formula  case  method  remark  quadrupole coupling C_Q of ¹⁷O [MHz]
low-density amorphous InGaZnO4 (5.53 g/cm³)  O atom (bonded to 1 In, 1 Ga and 1 Zn; 2.74 Å from the defect) at an O vacancy holding two H (charge +2; as one H on metal and a hydroxyl; the missing O was bonded to 1 Ga and 2 Zn; nearest metals Ga at 2.1 Å, Zn at 2.2 Å, Zn at 2.5 Å, Zn at 3.3 Å and Ga at 3.9 Å)  HSE06 on r2SCAN geometries  such values missed their lab check; a learned potential made the glass  5.78